Calculated properties

| formula | symmetry | case | functional | remark | result |
|---|---|---|---|---|---|
| gaseous TaCl5 | - | name: tantalum pentachloride | binary-encounter-Bethe (BEB) theory on Hartree-Fock orbitals with an ωB97M-V threshold | not checked against measurements; Hartree-Fock's electronic state may differ from DFT's | Maxwellian EII rate coefficient at kT_e = 2 eV 2.3e-16 m³/s; Maxwellian EII rate coefficient at kT_e = 3 eV 2.5e-15 m³/s; Maxwellian EII rate coefficient at kT_e = 5 eV 2e-14 m³/s; Maxwellian EII rate coefficient at kT_e = 10 eV 1.2e-13 m³/s |
| α-cristobalite SiO₂(101) with 4.9 single Si-OH groups per nm² | - | reaction O-H* + Mn(EtCp)2 → O-Mn(EtCp)* + EtCpH (first ligand exchange), surface cell area 1.63 nm² | rev-vdW-DF2//r2SCAN+rVV10 | r2SCAN+rVV10 missed its lab check on barriers; a higher saddle may lie on the way; a spin crossing wasn't calculated | forward reaction barrier from the adsorbed state 1.50 eV; barrier for the back reaction of the adsorbed products 0.68 eV; maximum uphill energy along the full pathway through desorption, from any state to any later one 1.76 eV |
| cubic Al (aluminum) | Fm3̄m | Ti_Al-N_i pair, 108-site supercell, pair separation 4.34 Å, 1 common host neighbor, N coordinated by 4 Al | RPBE on rescaled r2SCAN geometries | not checked against measurements; takes r2SCAN's k-mesh correction, which is too large for this functional; the interaction reaches far, so further shells and periodic images may matter | binding energy of the complex (positive if association is favoured) 0.134 eV |
| acid hydrolysis of the Si–O bond in the SiO₂ cluster model Si(OH)F₂-OSiH₃ by aqueous H₃O⁺ | - | 3 added explicit waters, c(etchant) = 1 mol/L, along the associative path | LC-ωPBE-D3(BJ)/SMD//B3LYP-D4 | this method missed its lab check; the change with temperature is unreliable; probably too high, as the hydronium must stay beside the bond | log10 of the Eyring rate constant per bond (s⁻¹) at 80 °C and 1 M etchant 0.2; log10 of the Eyring rate constant per bond (s⁻¹) at 160 °C and 1 M etchant 0.7 |